Q: What does DFT (PBEsol) give for Ge substituting for Ga in MgPd2Ga (P63/mmc) (1 in 8)?
A: The DOS near EF (about ±0.4 eV) is 0.399 states/eV per atom.

Task: estimate the AM05 result for Hf3Pd2Al7 (C2/m).
Answer: DOS near EF (about ±0.4 eV) 0.302 states/eV per atom

Q: What does HSE06 hybrid DFT give for PtCoCu2 (I-4m2)?
A: The DOS near EF (about ±0.4 eV) is 0.266 states/eV per atom, the spin polarization P close to the Fermi level is -22.24 % and the maximum local spin moment is 2.491 μB.

Task: estimate the LDA (VWN) result for Ca substituting for Pt in PtTe (R-3m) (12.5% Ca).
Answer: DOS near EF (about ±0.4 eV) 0.524 states/eV per atom

Q: What does HSE06 hybrid DFT give for Ir_i^{×} in Sc2Ir5P2 (P4/mmm) (36 atoms per supercell)?
A: The DOS near EF (about ±0.4 eV) is 0.240 states/eV per atom.

Task: estimate the r2SCAN+SOC result for v_Sn^{×} (site 1 of 4) in ordered Sn0.4Si0.6 (Cm) (30 atoms per supercell) (remark: doubtful: a label or description may not fit the structure that was computed).
Answer: DOS near EF (about ±0.4 eV) 0.123 states/eV per atom

Q: What does HSE06 hybrid DFT give for Pb_Mg (site 3 of 4) in Mg4Pd5Sn6 (Cm) (1/12 substitution)?
A: The DOS near EF (about ±0.4 eV) is 0.328 states/eV per atom.

Task: estimate the DFT-LDA result for PdCu2In (P4/mmm).
Answer: DOS near EF (about ±0.4 eV) 0.366 states/eV per atom

Q: What does GAM give for Mo3ReS6Te2 (Pmm2)?
A: The DOS near EF (about ±0.4 eV) is 0.292 states/eV per atom.

Q: What does DFT (PBEsol) give for La8SbAs4S3 (R-3m)?
A: The DOS near EF (about ±0.4 eV) is 0.355 states/eV per atom, the Voigt–Reuss–Hill shear modulus is 42.16 GPa, the Hill-averaged Young's modulus is 106.3 GPa, the C11 is 128.5 GPa, the C12 is 39.15 GPa and the C13 is 56.06 GPa.

Task: estimate the HSE06 hybrid DFT result for MgHfTiAg (Cmm2).
Answer: DOS near EF (about ±0.4 eV) 0.394 states/eV per atom

Task: estimate the HSE06 hybrid DFT result for CaLaN4 (C2).
Answer: DOS near EF (about ±0.4 eV) 0.366 states/eV per atom